Simulation summary

* interstitial Na in amorphous WO$_{3}$, charge +1, mean over cells: HSE06 on r2SCAN geometries (remark: not checked against measurements; a learned potential made the glass) migration energy barrier to a distance of 10 Å, referenced to the lowest site 0.70 eV
* an extra In atom in amorphous silicon oxycarbide with 9% C and no H, charge +1, mean over cells: r2SCAN+rVV10 on r2SCAN geometries (remark: not checked against measurements; the glass is a bond-switching model; a lower path may be missing) migration energy barrier to a distance of 10 Å, referenced to the lowest site 1.42 eV
* interstitial metal impurity, Ag, in hydrogenated amorphous Si with 10 at.% H, charge +1, mean over cells: DFT-r2SCAN (remark: not checked against measurements; a learned potential made the glass) migration energy barrier to a distance of 10 Å, referenced to the lowest site 1.16 eV
* interstitial Zn in amorphous Al$_{2}$O$_{3}$, charge +2, mean over cells: HSE06 on r2SCAN geometries (remark: not checked against measurements; a learned potential made the glass; a lower path may be missing) migration energy barrier to a distance of 10 Å, referenced to the lowest site 2.63 eV
* an extra Al atom in amorphous Nb2O5, charge +3, mean over cells: r2SCAN+rVV10 on r2SCAN geometries (remark: not checked against measurements; a learned potential made the glass) migration energy barrier to a distance of 10 Å, referenced to the lowest site 1.99 eV
* interstitial Mo in amorphous Nb$_{2}$O$_{5}$, charge 0, mean over cells: HSE06 on r2SCAN geometries (remark: not checked against measurements; a learned potential made the glass; an electronic state is unsure) migration energy barrier to a distance of 10 Å, referenced to the lowest site 2.74 eV
* extra Al atom in porous organosilicate dielectric (SiCOH) with 2 CH3 : 3 Si, charge 0, mean over cells: DD-PBE0 on r2SCAN geometries (remark: not checked against measurements; the glass is a bond-switching model; a lower path may be missing) migration energy barrier to a distance of 10 Å, referenced to the lowest site 2.64 eV
* interstitial Cu in amorphous La$_{2}$Hf$_{2}$O$_{7}$, charge 0, mean over cells: r2SCAN+rVV10 on r2SCAN geometries (remark: not checked against measurements; a learned potential made the glass; charge or spin leaves the guest in some cells) migration energy barrier to a distance of 10 Å, referenced to the lowest site 1.44 eV
* interstitial Ca in amorphous SiO$_{2}$, charge +2, mean over cells: r2SCAN+rVV10 on r2SCAN geometries (remark: not checked against measurements; a learned potential made the glass) migration energy barrier to a distance of 10 Å, referenced to the lowest site 1.06 eV
* interstitial Li in amorphous Si$_{2}$N$_{2}$O, charge 0, mean over cells: HSE06 on r2SCAN geometries (remark: not checked against measurements; a learned potential made the glass; charge or spin leaves the guest in some cells; the guest binds to a flaw of the glass in some cells) migration energy barrier to a distance of 10 Å, referenced to the lowest site 1.46 eV
* interstitial Sb in amorphous Si$_{2}$N$_{2}$O, charge 0, mean over cells: DD-PBE0 on r2SCAN geometries (remark: not checked against measurements; a learned potential made the glass; the guest binds to a flaw of the glass in some cells) migration energy barrier to a distance of 10 Å, referenced to the lowest site 3.77 eV
* extra lanthanum atom in CH$_{2}$-bridged organosilicate glass (SiCOH) with a CH$_{2}$ bridge fraction of 0.25, charge +1, mean over cells: HSE06 on r2SCAN geometries (remark: not checked against measurements; the glass is a bond-switching model; a lower path may be missing; a saddle is unconfirmed) migration energy barrier to a distance of 10 Å, referenced to the lowest site 2.77 eV
* interstitial Na atom in organosilicate glass (SiCOH) with CH3:Si = 1:1, charge +1, mean over cells: r2SCAN+rVV10 on r2SCAN geometries (remark: not checked against measurements; the glass is a bond-switching model) migration energy barrier to a distance of 10 Å, referenced to the lowest site 0.77 eV
* an extra Ga atom in hydrogenated amorphous silicon carbide (SiC:H) with 42% H, charge 0, mean over cells: DD-PBE0 on r2SCAN geometries (remark: not checked against measurements; the glass is a bond-switching model; charge or spin leaves the guest in some cells) migration energy barrier to a distance of 10 Å, referenced to the lowest site 2.14 eV
* a-SiO$_{2}$ (1 OH : 6 Si) with a single Cu interstitial, charge +1, mean over cells: HSE06 on r2SCAN geometries (remark: not checked against measurements; the glass is a bond-switching model) migration energy barrier to a distance of 10 Å, referenced to the lowest site 0.89 eV
* extra ruthenium atom in CH$_{2}$-bridged organosilicate glass (SiCOH) with a CH$_{2}$ bridge fraction of 0.25, charge 0, mean over cells: r2SCAN+rVV10 on r2SCAN geometries (remark: not checked against measurements; the glass is a bond-switching model) migration energy barrier to a distance of 10 Å, referenced to the lowest site 1.82 eV
* additional cobalt atom in an amorphous SiOCN matrix containing 11% hydrogen, charge 0, mean over cells: DD-PBE0 on r2SCAN geometries (remark: not checked against measurements; the glass is a bond-switching model; a lower path may be missing; an electronic state is unsure) migration energy barrier to a distance of 10 Å, referenced to the lowest site 2.50 eV
* interstitial In in amorphous InGaZnO$_{4}$, charge +3, mean over cells: PBEsol on r2SCAN geometries (remark: not checked against measurements; a learned potential made the glass; a lower path may be missing) migration energy barrier to a distance of 10 Å, referenced to the lowest site 2.70 eV
* interstitial Bi in amorphous Si$_{3}$N$_{4}$, charge +1, mean over cells: HSE06 on r2SCAN geometries (remark: not checked against measurements; a learned potential made the glass; the guest binds to a flaw of the glass in some cells; a lower path may be missing) migration energy barrier to a distance of 10 Å, referenced to the lowest site 5.49 eV
* single Na impurity atom in amorphous BN with sp² bonding, charge +1, mean over cells: DD-PBE0 on r2SCAN geometries (remark: not checked against measurements; the glass is a bond-switching model) migration energy barrier to a distance of 10 Å, referenced to the lowest site 1.59 eV
* interstitial metal impurity, K, in hydrogenated amorphous Si with 10 at.% H, charge +1, mean over cells: r2SCAN+rVV10 on r2SCAN geometries (remark: not checked against measurements; a learned potential made the glass; charge or spin leaves the guest in some cells; a saddle is unconfirmed; a lower path may be missing) migration energy barrier to a distance of 10 Å, referenced to the lowest site 3.57 eV
* interstitial Al in amorphous MgAl$_{2}$O$_{4}$, charge +3, mean over cells: PBEsol on r2SCAN geometries (remark: not checked against measurements; a learned potential made the glass; a lower path may be missing) migration energy barrier to a distance of 10 Å, referenced to the lowest site 3.33 eV
* interstitial Cu in amorphous La$_{2}$Si$_{2}$O$_{7}$, charge +1, mean over cells: PBEsol on r2SCAN geometries (remark: not checked against measurements; a learned potential made the glass; a lower path may be missing) migration energy barrier to a distance of 10 Å, referenced to the lowest site 1.45 eV
* Na interstitial defect in hydrogenated a-C with 36 at.% H, charge +1, mean over cells: DFT-r2SCAN (remark: not checked against measurements; the glass is a bond-switching model) migration energy barrier to a distance of 10 Å, referenced to the lowest site 0.85 eV
* single Li impurity in phosphosilicate glass at 1 P : 8 Si, charge +1, mean over cells: r2SCAN+rVV10 on r2SCAN geometries (remark: not checked against measurements; the glass is a bond-switching model) migration energy barrier to a distance of 10 Å, referenced to the lowest site 0.84 eV
* Ge interstitial in hydrogenated amorphous silicon carbonitride (a-SiCN:H, 39 at.% H), charge 0, mean over cells: PBEsol on r2SCAN geometries (remark: not checked against measurements; the glass is a bond-switching model; a lower path may be missing) migration energy barrier to a distance of 10 Å, referenced to the lowest site 2.60 eV
* an extra Zn atom in amorphous SiOₓ with x = 1.75, charge 0, mean over cells: DD-PBE0 on r2SCAN geometries (remark: not checked against measurements; the glass is a bond-switching model) migration energy barrier to a distance of 10 Å, referenced to the lowest site 1.26 eV
* an extra Cu atom in organosilicate glass (SiCOH) with CH2 as a quarter of its bridges, charge 0, mean over cells: PBEsol on r2SCAN geometries (remark: not checked against measurements; the glass is a bond-switching model; a saddle is unconfirmed) migration energy barrier to a distance of 10 Å, referenced to the lowest site 0.81 eV
* La interstitial defect in hydrogenated a-C with 36 at.% H, charge 0, mean over cells: PBEsol on r2SCAN geometries (remark: not checked against measurements; the glass is a bond-switching model; charge or spin leaves the guest in some cells; a lower path may be missing) migration energy barrier to a distance of 10 Å, referenced to the lowest site 2.79 eV
* La interstitial in hydrogenated amorphous silicon carbonitride (a-SiCN:H, 39 at.% H), charge +1, mean over cells: r2SCAN+rVV10 on r2SCAN geometries (remark: not checked against measurements; the glass is a bond-switching model; a lower path may be missing) migration energy barrier to a distance of 10 Å, referenced to the lowest site 4.14 eV
* additional copper atom in an amorphous SiOCN matrix containing 11% hydrogen, charge 0, mean over cells: DD-PBE0 on r2SCAN geometries (remark: not checked against measurements; the glass is a bond-switching model) migration energy barrier to a distance of 10 Å, referenced to the lowest site 1.67 eV
* interstitial Li in amorphous In$_{2}$O$_{3}$, charge +1, mean over cells: HSE06 on r2SCAN geometries (remark: not checked against measurements; a learned potential made the glass) migration energy barrier to a distance of 10 Å, referenced to the lowest site 1.40 eV